DFT results

- WMoO6 in P4cc, Ta substituting for W, 1 in 4: DFT-LDA (remark: doubtful) total magnetic moment per cell 0.498 Bohr magnetons, largest local spin magnetic moment μ<sub>spin</sub> 0.039 Bohr magnetons
- rhombohedral STO in R3m, No. 160, neutral V<sub>Ti</sub> defect, calculated in a cell of 35 atoms: DFT (PBEsol) (remark: doubtful) total magnetic moment per cell 4 Bohr magnetons
- rhombohedral ReAg<sub>2</sub>Cl<sub>6</sub> in R-3, No. 148, neutral Ag<sub>Re</sub> defect, calculated in a cell of 36 atoms: rVV10 (remark: not the ground state) total magnetic moment per cell 6 Bohr magnetons, largest local spin magnetic moment μ<sub>spin</sub> 1.290 Bohr magnetons
- trigonal HfTi<sub>2</sub>Si<sub>3</sub>C<sub>6</sub> in P31m, No. 157, B<sub>C</sub> defect (next to 3 Si and 1 Ti), 16.7% B doping: DFT (PBE) (remark: doubtful) total magnetic moment per cell 0.180 Bohr magnetons, largest local spin magnetic moment μ<sub>spin</sub> 0.036 Bohr magnetons
- tetragonal Li<sub>4</sub>NF in I4<sub>1</sub>/a, No. 88, neutral V<sub>N</sub> defect, calculated in a cell of 24 atoms: DFT (PBEsol) (remark: doubtful) total magnetic moment per cell 0.208 Bohr magnetons, largest local spin magnetic moment μ<sub>spin</sub> 0.003 Bohr magnetons
- rhombohedral indium fluoride in R-3c, No. 167, Cd<sub>In</sub> defect, on 1 of 8 sublattice sites: DFT (PBE) (remark: doubtful) total magnetic moment per cell 1 Bohr magnetons, largest local spin magnetic moment μ<sub>spin</sub> 0.140 Bohr magnetons
- trigonal YGaAl<sub>2</sub>N<sub>4</sub> in P3m1, No. 156, neutral V<sub>N</sub> defect (next to 3 Al and 1 Ga), calculated in a cell of 32 atoms: DFT-LDA (remark: doubtful) total magnetic moment per cell 0.002 Bohr magnetons, largest local spin magnetic moment μ<sub>spin</sub> 0.000 Bohr magnetons
- trigonal B<sub>2</sub>NP in P3m1, No. 156, neutral V<sub>P</sub> defect, calculated in a cell of 36 atoms: DFT (r2SCAN) total magnetic moment per cell 0.999 Bohr magnetons
- orthorhombic CaZn<sub>3</sub>O<sub>4</sub> in Amm2, No. 38, N<sub>O</sub> defect (next to 2 Ca and 2 Zn), 25% N doping: SCAN total magnetic moment per cell 1 Bohr magnetons, largest local spin magnetic moment μ<sub>spin</sub> 0.310 Bohr magnetons
- trigonal Cd<sub>3</sub>Zn<sub>5</sub>S<sub>8</sub> in P3m1, No. 156, Cl<sub>S</sub> defect (site 4 of 8), 4.17% Cl doping: hybrid DFT (HSE06) (remark: doubtful) total magnetic moment per cell 0.000 Bohr magnetons, largest local spin magnetic moment μ<sub>spin</sub> 0.000 Bohr magnetons
- monoclinic Li<sub>2</sub>H<sub>2</sub>SeO<sub>5</sub> in P2<sub>1</sub>, No. 4, N<sub>O</sub> defect (site 3 of 5), 10% N doping: WC total magnetic moment per cell 1 Bohr magnetons, largest local spin magnetic moment μ<sub>spin</sub> 0.299 Bohr magnetons
- monoclinic Ge<sub>3</sub>Si<sub>3</sub>N<sub>8</sub> in Pm, No. 6, Al<sub>Si</sub> defect (site 3 of 3), on 1 of 6 sublattice sites: DFT (PBEsol) (remark: doubtful: the moment doesn't fit the electron count, so bands are partly filled on this k-mesh) total magnetic moment per cell 0.750 Bohr magnetons, largest local spin magnetic moment μ<sub>spin</sub> 0.072 Bohr magnetons